Calculated properties

Crystal; Space group; Method; Result
Ca2Pt8Si; P-6m2; DFT (r2SCAN); V/N 18.2 Å^3/atom
BeZrSi; P6_3/mmc; DFT (r2SCAN); net magnetization 0.00 μ_B/atom